OH-terminated α-cristobalite SiO<sub>2</sub>(101) with 4.9 single Si-OH groups per nm², band of the twist of CH2 bonded to two C (mixed with the rock of CH3 bonded to C; one mode per cell) at the reacting site before the step O-Ru(EtCp)* + N2H4 → O-Ru(NHNH2)* + EtCpH (earlier: Ru(EtCp)(dmpd) binds at O-H and loses dmpd as Hdmpd; dmpd = 2,4-dimethylpentadienyl), 1.6 nm² cell by PBEsol (remark: such values missed their lab check in r2SCAN+rVV10; another conformer than in r2SCAN+rVV10) → harmonic normal-mode frequency 1228 cm-1